Formula & Space group & System & Method & Remark & Result \\
\hline
vacuum-separated ZrO$_2$ (101) slab containing 6 cation planes and constructed from the tetragonal structure (space group P42/nmc) & - & 3.6 × 3.6 × 5.2 Å indexing cell, p(1×2), bare, 2 La_Zr with 1 V_O per 91 Å² cell, dopants in the sub-surface cation layer & r2SCAN+rVV10 & not checked against measurements & mean effective coordination number of La 7.85; mean bond length of La 2.436 Å; mean Bader charge of La 2.15 e; shortest distance from La to La 3.68 Å; shortest distance from La to O vacancy 4.07 Å; mean change in the bond vectors far from the dopants 0.05 Å \\
a-Ga-Zn-O (cation ratio Ga:Zn = 1:1) & - & O atom (bonded to 3 Ga at 1.89 to 1.92 Å), pristine, quenched model 3 & r2SCAN with semicore states & such values missed their lab check; a learned potential made the glass & quadrupole coupling C_Q of ¹⁷O 5.85 MHz \\
O-deficient, In-doped monoclinic ZrO$_2$ (P21/c), 6.25% of cation sites holding In and 1.56% of O sites empty for charge neutrality & - & coherent with the (001) plane of the polar phase at -2% biaxial strain, in its own most stable orientation, one SQS supercell (Zr$_{30}$In$_2$O$_{63}$) & DFT-PBEsol & not checked against measurements & energy relative to the polar Pca21 film -39.2 meV per formula unit \\
titanium monosilicide & Pnma & (100)-oriented surface, Ti atom 1.88 Å below the outermost atom, on one of the two faces of a stepped 19.5 Å FeB-type slab (b < c < a) in a 4.99 × 7.26 Å cell & DFT (r2SCAN) & r2SCAN probably overstates the clean faces' magnetism & Bader charge 1.21 e; shortest Ti-Si distance 2.491 Å; atomic magnetic moment 0.16 μB \\
monoclinic (P21/c) ZrO2 with C on 3.12% of the anion sites and compensating vacancies on 3.12% of the O sites & - & stress-free, Zr32C2O60 cell & DFT (r2SCAN) & not checked against measurements & shortest edge of the pseudocubic cell 5.175 Å; middle edge of the pseudocubic cell 5.222 Å; longest edge of the pseudocubic cell 5.355 Å \\
slab of Ge(110) whose top-layer atoms are each capped with one H & - & etch step (*Ge)GeH3 → *GeH + GeH2(g) (GeH2 leaving; once the site has reacted with 2 H2), in-plane cell area of 1.36 nm² & r2SCAN+rVV10 & this method missed its lab check on desorption; may include the relief of strain in an etched pit & reaction energy (to the separated products) 1.67 eV \\
F-43m InSb host with thallium incorporated at 3.12% of the indium lattice positions (4.5×10²⁰ cm⁻³) & - & neutral dopants in a periodic supercell, lattice constants fixed at the undoped r2SCAN+rVV10 values, without SOC & TASK on r2SCAN geometries & the same calculation in HSE06 missed its lab check & calculated change in the band gap on doping (between the host-like band edges) -0.076 eV \\
a-Ga-Zn-O (cation ratio Ga:Zn = 2:1) & - & Ga atom (bonded to 4 O; 3.73 Å from the defect) at an O vacancy holding two H (charge 0; as two H on metals; the missing O was bonded to 2 Ga and 2 Zn; nearest metals Ga at 2.2 Å, Ga at 2.4 Å, Zn at 2.5 Å, Zn at 2.6 Å and Ga at 3.6 Å) & HSE06 on r2SCAN geometries & such values missed their lab check; a learned potential made the glass; the sign means little, as η is near 1 & quadrupole coupling C_Q of ⁷¹Ga 19.0 MHz \\
densified vitreous SiO$_2$ & - & reaction Si-O + NH3 → Si-NH2 + H-O of one molecule with one Si-O bond, one representative site, d(Si–O) = 1.62 Å, ∠Si–O–Si = 125°, attacked Si bound to 4 O, leaving O to 2 Si & transition-state theory on r2SCAN+rVV10 & not checked against measurements; the glass is a bond-switching model; other bonds change too; may be several orders of magnitude too high; a higher saddle may lie on the way; no tunnelling or back reaction & log10 of the rate per bond in s⁻¹ (in equilibrium with the gas at 1 bar, 25 °C) -36.3 \\
complexation of aqueous MoO(OH)$_3$(H$_2$O) by C$_6$H$_8$O$_7$ to form MoO(C$_6$H$_5$O$_7$)(H$_2$O)$_2$ plus 2 H$_2$O & - & ligand, in any protonation state: citrate & LC-ωPBE-D3(BJ)/SMD//B3LYP-D4 with no outer waters & not checked against measurements, and ωB97M-V/SMD's mean absolute error on binding constants is 9.3 log units & log10 of the equilibrium constant at 25 °C 6.9 \\
sphalerite-type cadmium telluride & - & Mo$_\text{Cd}$, growth conditions chosen to minimise the dopant's formation energy, chemical potentials of 0 eV (Mo) and -0.52 eV (Cd) referenced to the elements & r2SCAN+rVV10 with HSE06 band edges & not checked against measurements & formation energy with Fermi level at valence band top (charge +2) 1.13 eV; formation energy with Fermi level at valence band top (charge +1) 1.68 eV; formation energy with Fermi level at valence band top (charge -1) 5.08 eV \\
amorphous In-Ga-Zn oxide (In:Ga:Zn = 2:1:3) & - & O atom (bonded to 1 In and 2 Zn; 2.86 Å from the defect) at interstitial H (charge +1; as a hydroxyl; nearest metals Zn at 2.4 Å, In at 2.7 Å, In at 2.7 Å, Zn at 2.9 Å and Zn at 3.0 Å) & LAK on r2SCAN geometries & such values missed their lab check; a learned potential made the glass & quadrupole coupling C_Q of ¹⁷O 4.56 MHz \\